Simulation summary

HSE06 predicts that Li2TlAsSe2S2 (Fmm2) has an energy relative to the composition-weighted average of Li2TlAsS4 and Li2TlAsSe4 in their I-42m forms of 4.088 meV/atom.